With rev-vdW-DF2, we obtain for an ordered monolayer of the thiol C6H5F9S (R-SH → RS* + ½ H2, R = 1H,1H,2H,2H-perfluorohexyl) on bare Rh(111) surface (3.22 molecules per nm², 2 per cell) (remark: this kind of calculation missed its lab check; such tilts were far too large) a mean tilt of the tails from the surface normal of 44.5 degrees. Calculations on an O atom (bonded to 3 In; 3.84 Å from the defect) at interstitial H (charge -1; as a hydroxyl; nearest metals In at 2.4 Å, Ga at 2.5 Å, In at 2.8 Å, In at 2.8 Å and In at 3.2 Å) in amorphous InGaZnO_x (In/Ga/Zn molar ratio 2/1/1) with DFT (r2SCAN) (remark: not checked against measurements; a learned potential made the glass; it may ionize in a larger cell; metals trap two of the electrons, and in HSE06 such forms are almost never as stable as charge +1; includes a lasting rearrangement of the glass; without the cell's charged background, about 0.2 eV higher per unit of positive charge; with the core hole its sign may differ) yield an initial-state O 1s binding-energy shift (relative to its element's mean in the defect-free film) of -0.06 eV and an initial-state O 1s binding-energy shift (relative to the same atom without the defect) of 0.04 eV. With r2SCAN with a full core hole, we obtain for an O atom (neighbours Ga at 1.80 Å (which has 4 O), Zn at 1.98 Å (4 O), Ga at 2.02 Å (5 O)) in amorphous gallium-zinc oxide (1:1 Ga:Zn) (defect-free, quenched sample 6, 1 eV broadening, energy scale calibrated to ZnO's measured peak) (remark: not checked against measurements; a learned potential made the glass) a peak cross-section of the O K-edge absorption (1st of 3 peaks) of 1.02 Mb, a peak cross-section of the O K-edge absorption (2nd of 3 peaks) of 0.74 Mb and a peak cross-section of the O K-edge absorption (3rd of 3 peaks) of 0.66 Mb. Calculations on a free-standing 0.41 nm diameter [001] nanowire of orthorhombic HfSi2 (Cmcm) (3 atoms per repeat, as HfSi2) with DFT (r2SCAN) (remark: this method missed its lab check on elements' work functions; magnetic here, unlike the bulk, perhaps spuriously) yield a work function of 4.26 eV. With PBEsol on r2SCAN geometries, we obtain for V on Mo's site in MoN (Pnma) (remark: not checked against measurements; the perfect host can distort, which makes this less sure) a solution energy (against bulk V and bulk Mo) of -1.25 eV. With DFT (LDA), we obtain for a bilayer of GaSe-type GaInS2 (S-Ga-In-S from the bottom) on HfSe2 in AbC AbbA stacking (sites lettered from the bottom, anions in capitals, strained to a common lattice) (remark: not checked against measurements) a computed band gap of 0.2 eV. Calculations on gaseous Sc(OEt)3⁻ (doublet, anion of: triethoxoscandium) with ωB97X-D3(BJ) yield a Hirshfeld charge on the Sc atom of 0.14 e, a Hirshfeld charge on each ethoxo ligand of -0.38 e, a Hirshfeld spin population on the Sc atom of 0.94 and a Hirshfeld spin population on each ethoxo ligand of 0.02. With B3LYP-D4/C-PCM, we obtain for the reaction of NH3 with Ga(OH)2(H2O)–NHGa(OH)2(H2O) (model compound for GaN) that cleaves the Ga–N linkage in aqueous solution (3 further explicit waters, etchant at 1 mol/L, a path on which the metal first binds the new group) (remark: this method missed its lab check; the metal has fewer neighbors than in many solids, so may react far more easily than its film; the metal may hold too few waters; ωB97M-V's barriers on metals are below measured ones; forms with a further bridge, which can be much lower, were left out) a Gibbs energy rise at 25 °C (between the two points that set ωB97M-V's barrier) of 57.3 kJ/mol. Calculations on Bi/Sc co-doped SrTiO3 perovskite (2 Bi replacing Sr and 2 Sc replacing Ti per 8 f.u.) (one quasi-random cell, stress-free, space group Cc, pseudocubic axes a ≤ b ≤ c, single domain at 0 K and fixed strain) with r2SCAN+rVV10 with PBEsol's Born charges and ε∞ (remark: this method missed its lab check; the cell is polar, so this may be a frozen ferroelectric's response; omits the quantum motion that keeps real SrTiO3 non-polar) yield a mean static permittivity of 61.6, a static permittivity along a of 105, a static permittivity along b of 39.7 and a static permittivity along c of 39.7. Calculations on one Ar atom in AlN (amorphous) (at one cell's bottleneck, in a ring of 6 Al and 6 N atoms, centred 1.68 Å from the nearest atom of the undisturbed glass, closest contact Ar to N 2.36 Å) with r2SCAN+rVV10 (remark: not checked against measurements; a learned potential made the glass; bonds of the glass change; a lower path may be missing) yield a barrier to permeation (highest point of the easiest path through the glass, relative to the free gas) of 7.47 eV, a barrier to diffusion (highest point of the easiest path through the glass, relative to the lowest site) of 4.12 eV and a zero-point correction to the barrier to permeation of 0.04 eV. Calculations on a Zn atom (bonded to 4 O; 3.52 Å from the defect) at an O vacancy holding one H (charge -1; as H on metal; the missing O was bonded to 2 In and 1 Zn; nearest metals In at 1.7 Å, Zn at 1.8 Å, In at 2.6 Å, Zn at 2.8 Å and In at 3.0 Å) in amorphous indium-zinc oxide (1:5 In:Zn) with LAK on r2SCAN geometries (remark: such values missed their lab check; a learned potential made the glass; it may ionize in a larger cell; metals trap two of the electrons, and in HSE06 such forms are almost never as stable as charge +1) yield a quadrupole coupling C_Q of ⁶⁷Zn of 25.6 MHz. With transition-state theory on HSE06-D3(BJ)//r2SCAN+rVV10, we obtain for the reaction GaCl3(g) → GaCl2* + Cl* (dissociative adsorption; GaCl2 goes to the P atom and Cl to the Ga atom) at two bonded surface atoms (bare Ga and bare P) on bare GaP(110) (1.25 nm² cell) (remark: r2SCAN+rVV10 missed its lab check on barriers) a log10 of the rate constant of crossing the barrier in s⁻¹ (from the adsorbed state, 400 °C) of 7.2, a log10 of the rate constant of crossing the barrier in s⁻¹ (from the adsorbed state, 550 °C) of 8.3 and a log10 of the rate constant of crossing the barrier in s⁻¹ (from the adsorbed state, 700 °C) of 9.0. With PBEsol on HSE06 geometries, we obtain for interstitial Ti in diamond cubic Si (Fd-3m) (charge 0, spin 1, about C3v symmetry, nucleus: Si with 4 Si at 2.35 to 2.42 Å and 1 Ti at 2.75 Å, 2.75 Å from the atom with the most spin, mean of 3 alike) (remark: the ground state is unsure; the isotropic part lacks core polarization) an isotropic ²⁹Si hyperfine coupling a of -1.11 MHz and an axial ²⁹Si hyperfine coupling b (A∥ = a + 2b) of -4.45 MHz. Calculations on Pd in place of one Zr atom 4.3 Å below the Si-terminated ZrSi2(021) surface (axes c < a < b) with rev-vdW-DF2 (remark: this method missed its lab check on pure metals) yield a substitution energy (Pd taken from solid Pd, Zr returned to solid Zr) of 3.06 eV and a segregation energy (from the like site 4.6 Å deep, negative if this site is favored) of 0.15 eV. Calculations on the gas-phase abstraction Ru(cymene)(chd) + OH → Ru(cyclo[CH2CHCHCHCHCH])(cymene) + H2O (chd: 1,3-cyclohexadiene, cymene: p-cymene) with ωB97X-D3(BJ) yield a Hirshfeld charge on the Ru in the first product of 0.29 e, a O-H distance (new bond in the second product) of 0.96 Å, a O-H Mayer bond order (new bond in the second product) of 1.00 and a Hirshfeld charge on the O in the second product of -0.33 e. With DFT (r2SCAN), we obtain for an O atom (bonded to 1 Ga and 2 Zn; to 1 In, 1 Ga and 2 Zn without the defect; 3.36 Å from the defect) at an O vacancy holding two H (charge +2; as one H on metal and a hydroxyl; the missing O was bonded to 2 In and 1 Zn; nearest metals In at 1.8 Å, Zn at 2.5 Å, Zn at 2.7 Å, In at 2.8 Å and Zn at 3.2 Å) in amorphous InGaZnO_x (In/Ga/Zn molar ratio 2/1/2) (remark: such values missed their lab check; a learned potential made the glass; the structure isn't a minimum in HSE06; includes a lasting rearrangement of the glass) a quadrupole coupling C_Q of ¹⁷O of 3.25 MHz and a field-gradient asymmetry η of 0.29.